At the ωB97M-V//r²SCAN+rVV10 level, the reaction [C2H3O2]* + Mo(CO)6 → [C2H3O2]Mo(CO)5* + CO at a full inhibitor layer of acetic acid (bound by AcOH + OH* → C2H3O2* + H2O; 3.4 per nm²), less one molecule per cell, on amorphous SiO2 with 4.1 OH per nm² (1.45 nm² cell) (remark: not checked against measurements; one patch of a glass that a learned potential made; the slab has a lower form) shows an apparent activation energy relative to the separated reactants of 0.76 eV, a transition-state energy relative to the adsorbed state of 1.44 eV, a ΔE, separated reactants → adsorbed products of 0.14 eV and a ΔE_rxn (separated reactants → separated products) of 0.33 eV.